Simulation summary

Q: What does r2SCAN give for Cr solute at the Σ5(310)[001] STGB in fcc Ir (energetically preferred site, 0.94 nm² of boundary area per solute atom)?
A: The shortest Cr-Ir distance from the solute is 2.59 Å, the net atomic charge of the Cr solute (Bader) is 1.15 e, the Hirshfeld spin moment of the Cr solute is 2.06 μB and the Voronoi polyhedral volume of the Cr solute atom is 13.8 Å3.